Computed values

transition-state theory on optB88-vdW//r2SCAN+rVV10 run on non-crystalline HfO2 with 6.7 surface OH groups per square nanometer, reaction HfCl4 → HfCl3* + Cl* at a full inhibitor layer of butyl(dimethylamino)dimethylsilane (bound by SiMe2(nBu)(NMe2) + H* → SiC6H15* + C2H7N; 2.5 per nm²), A = 1.19 nm², P = 10 Pa (remark: not checked against measurements; from a constrained structure, not a true saddle; in the adsorbed product the ligand only bridges to the surface; one patch of a glass that a learned potential made; other bonds change too; the top may be a constrained point on the way into the layer; the top of the way in, as none of the reaction's own was located; with estimated vibrations) finished: log10 of the net rate per site in s⁻¹, ignoring competing reactions (150 °C) = -12.7, log10 of the net rate per site in s⁻¹, ignoring competing reactions (250 °C) = -10.6, log10 of the net rate per site in s⁻¹, ignoring competing reactions (350 °C) = -9.2